First-principles data

Crystal  System  Method  Remark  Result
4H-SiC(0001):H (1 ML H on the top Si layer) after substitution of 3.1 H nm⁻² by Cl  reaction H(surface) + HCl(g) → Cl(surface) + H2(g), A = 0.98 nm² per surface cell  HSE06//r2SCAN+rVV10  r2SCAN+rVV10 missed its lab check on metals; on the hexagonally stacked one of this polytype's two terraces  average ΔE of reaction over the coverage range from zero to the present coverage -0.72 eV; mean reaction energy between 1.0 nm⁻² and this coverage -0.72 eV
amorphous InGaZnO4 surface model (OH coverage = 6.9 nm⁻²)  band of the bend of OH bonded to Al, Ga and In (the lower in wavenumber of 2 such; one mode per cell) at the reacting site after the step O-H* + O-AlMe2* → (O)2AlMe* + CH4 (earlier: AlMe3 monomer binds at O-H and loses Me as CH4), A_cell = 1.2 nm²  r2SCAN+rVV10  not checked against measurements; one small patch, and a learned potential made the glass; noisy force constants; the product may have lower forms  infrared intensity I⊥ (per cell, field perpendicular to the surface plane) 1.4 km/mol